DFT results

According to LDA, NiCo$_4$Sc$_5$ [P4/mmm] (+1.6% [100] uniaxial strain) has a magnetic moment of 0.0 μB per atom.